Simulation summary

Crystal, Theory, Remark, Result
cubic ZnSe (110) on tetragonal ZnF₂ (100), r2SCAN+rVV10, -, work of interfacial separation 0.507 J/m^2; shortest film–substrate distance 1.95 Å; interface dipole potential step ΔV -0.247 eV
monoclinic Ni₃Sn₄ (100) on orthorhombic InOF (100), r2SCAN+rVV10, this method failed a lab check: work of separation, work of interfacial separation 1.89 J/m^2
Fm-3m NaI(100) on Fm-3m PbS(100), r2SCAN+rVV10 with HSE06 band edges, -, valence band offset of the film with respect to the substrate -1.58 eV; conduction band offset of the film with respect to the substrate 2.45 eV
P63/mmc Mg(0001) on Pnma NiSi(001), r2SCAN+rVV10, -, work of interfacial separation 2.36 J/m^2; shortest film–substrate distance 2.61 Å; ΔΦ (film relative to the substrate) -0.744 eV
Al0.0625Ga0.9375As/In0.25Al0.75P on GaAs(001), HSE06 with spin–orbit coupling, -, conduction band offset of the second layer with respect to the first layer -0.116 eV; valence band offset of the first layer with respect to the second layer 0.791 eV; computed bandgap of the first layer 1.37 eV; computed bandgap of the second layer 2.05 eV
GaP (100) covered by Dy, r2SCAN with HSE06 band edges, this method failed a lab check: a barrier's change between two contacts on one III–V crystal; this method failed a lab check: a barrier's change between two nitrides or other such compounds on Si or Ge; 4f levels left out, electron Schottky barrier 1.04 eV; hole Schottky barrier 1.19 eV
I-42d AgAlTe2(103) on Pnma Zr3N4(100), r2SCAN+rVV10 with HSE06 band edges, -, valence band offset of the film with respect to the substrate 1.24 eV; conduction band offset of the film with respect to the substrate 1.25 eV
β-Al₀.₂₅In₀.₂₅Ga₁.₅O₃/β-(AlₓGa₁₋ₓ)₂O₃ (x = 0.75) heterojunction (substrate: β-Al₀.₇₅Ga₁.₂₅O₃(010)), a dielectric-dependent hybrid with spin–orbit coupling, this method failed a lab check: barrier for holes, valence band offset of the first layer with respect to the second layer 0.171 eV